amorphous Si₃N₄ surface with 4.3 NH₂ nm⁻² and 4.3 NH nm⁻², reaction N-H* + Hf(NMe2)4 → N-Hf(NMe2)3* + HNMe2 (Hf(NMe2)4 = tetrakis(dimethylamido)hafnium) at a full inhibitor layer of CF3COOH (bound by CF3COOH + NH2* → C2O2F3* + NH3; 3.4 per nm²), less one molecule per cell,, at a gas pressure of 10 Pa, in a 1.16 nm² simulation cell
functional: transition-state theory on rev-vdW-DF2//r²SCAN+rVV10
remark: not checked against measurements; its edge-sharing tetrahedra may be unusually reactive; one patch of a glass that a learned potential made; the slab has a lower form; with estimated vibrations
Arrhenius activation energy of the reaction from the adsorbed state (250 °C): 0.82 eV
log10 of the rate constant of the reaction from the adsorbed state in s⁻¹ (250 °C): 1.5
log10 of the reverse rate constant in s⁻¹ (250 °C): 12.4
log10 of the reaction probability per collision (250 °C): -12.3

gaseous TaCl3(O2CH), name: trichloro(formato)tantalum
functional: ωB97M-V//ωB97X-D3(BJ)
remark: not checked against measurements
adiabatic ionization energy: 7.13 eV

SiHCl₃/Mo(321)
functional: rev-vdW-DF2
remark: some starts fell apart, so it may be short-lived
shortest bond from adsorbate Cl to surface Mo: 2.62 Å
longest Cl-Si bond length within the adsorbate: 2.11 Å
Si-H bond length within the adsorbate: 1.50 Å

an adatom of F on free-standing monolayer h-BN
functional: hybrid DFT (HSE06)
remark: the conduction band edge is a weakly bound state; such values missed their lab check
transition level below conduction band (0/-1): 4.32 eV

unsupported (101) nanosheet comprising 4 cationic layers of orthorhombic Pca21-ZrO₂, P ∥ c, OH⁻(ads) on the P+ face and H⁺(ads) on the P− face, 1 of each per 37 Å² cell
functional: r²SCAN+rVV10
remark: not checked against measurements
surface energy (mean of both faces, relative to the crystal and free H2O at 0 K): 1.37 J/m²
energy relative to the bulk monoclinic (P21/c) phase and free H2O at 0 K: 828.9 meV per cation
energy of the crystal that it was cut from relative to the bulk monoclinic (P21/c) phase: 34.8 meV per cation
energy change from the bare film (per pair of charges put on the faces, taking up H2O, negative if favorable): -2.761 eV

surface-hydroxylated (0001) α-Al₂O₃ (areal density of bridging OH = 15.3 nm⁻²), surface O atom (bonded to H and Al, and to Sn of the adsorbate; donating an H bond to O; 0.7 Å above the adsorbate-free surface's top heavy atom) beside intact adsorbed SnF4, surface concentration Γ = 0.73 nm⁻²
functional: r²SCAN ΔSCF on r²SCAN+rVV10 geometries
remark: its lab check passed, but had no case like this; at best metastable, as a reacted form is lower; a bond of the surface opens
core-level O 1s binding energy (from the vacuum level of the adsorbate-free surface, calibrated to one measured line): 535.93 eV
core-level O 1s binding-energy shift (relative to the substrate's own line): 1.69 eV
initial-state part of the O 1s shift (relative to the substrate's own line): 1.24 eV
final-state (screening) part of the O 1s shift (relative to the substrate's own line): 0.45 eV

perovskite phase of KNbO₃, biaxially strained (001) film, ε = -2%, space group P4mm, pseudo-cubic frame with a ≤ b
functional: PBEsol on r²SCAN+rVV10 geometries
remark: not checked against measurements
mean Born effective charge of O along a: -3.37 e
mean Born effective charge of O along b: -3.37 e
mean Born effective charge of O along c: -2.53 e

amorphous In-Ga-Zn oxide (In:Ga:Zn = 2:1:1), In atom (bonded to 5 O at 2.02 to 2.22 Å), defect-free, quenched sample 6
functional: r²SCAN with semicore states
remark: such values missed their lab check, which had only other elements; a learned potential made the glass
quadrupole coupling C_Q of ¹¹⁵In: 346 MHz

peroxide O-O bond arising from self-trapping of holes (net charge +2) in amorphous In-Ga-Zn-O with [In]:[Ga]:[Zn] = 2:3:1, charge +2, as a peroxide ion, with O bonded to Ga at 1.94 Å, In at 2.17 Å, and O bonded to Ga at 2.07 Å, In at 2.49 Å
functional: DFT (r2SCAN)
remark: a learned potential made the glass
O-O bond length: 1.475 Å
highest harmonic wavenumber of the defect's atoms, with the host held: 864 cm-1
mean Bader charge of that O: -0.71 e

P21/c-phase ZrO₂ doped with vanadium (12.5% of cation sites), charge-balanced by cation vacancies (3.12% of cation sites), zero stress, one Zr₂₇V₄O₆₄ special quasirandom structure (SQS)
functional: DFT (PBEsol)
remark: not checked against measurements
computed band gap (counting any defect levels): 2.20 eV

gallium monophosphide, S atom occupying a P lattice site, charge +1, defect conc. 1E20 cm-3, w/o free-carrier scattering
functional: HSE06 (partly with r²SCAN force constants) + T-matrix and Boltzmann transport
remark: the same calculation in r2SCAN missed its lab check on dopants that give free carriers; the defect's scattering is probably a little low
reduction of the lattice thermal conductivity at 300 K: 23 %
added thermal resistivity at 300 K: 2.7 m K/kW

gaseous MgH(iPr), name: hydrido(isopropyl)magnesium
functional: ωB97X-D3(BJ)
zero-point energy: 2.650 eV